{"formula": "CuGeP2", "sg": "I-42d", "case": "under biaxial strain of +2% in the (001) plane, other dimensions fixed", "xc": "PBEsol", "lowest optical phonon frequency at Γ (imaginary shown as negative) [cm⁻¹]": 101.6}
{"formula": "Y2Se3", "sg": "C2/m", "case": "-1.5% biaxial strain in the (001) plane", "xc": "HSE06", "maximum first-shell Y–neighbour separation r_max [Å]": 2.889, "strain along the (001) plane normal [%]": 1.089}
{"formula": "barium thallium tantalum oxide Ba2TlTaO6", "sg": "Fm-3m", "xc": "BEEF-vdW", "calculated band-gap energy [eV]": 2.2}
{"formula": "In2AlPSb2", "sg": "P3m1", "xc": "r2SCAN", "lowest optical phonon frequency at Γ (imaginary shown as negative) [cm⁻¹]": 35.37}
{"formula": "HgLaO6I", "sg": "P312", "xc": "PBEsol", "θ_D^el [K]": 300.8}
{"formula": "LiLa2AuO2Te2", "sg": "P-4m2", "case": "-0.75% biaxial strain in the (001) plane", "xc": "HISS", "calculated band-gap energy [eV]": 2.2}
{"formula": "intermetallic Ti5Rh", "sg": "P4/mmm", "xc": "LDA", "DOS within ~0.2 eV of E_F [states/eV per atom]": 1.318}
{"formula": "intermetallic CaLaPdAg", "sg": "F-43m", "xc": "MACE-MPA-0 (machine-learned potential)", "mean atomic volume [Å³ per atom]": 25}